First-principles data

Na2BiCu4O8 (space group Ibam); r2SCANh; maximum on-site magnetic moment: 0.42 μB; magnetization: 0.06 T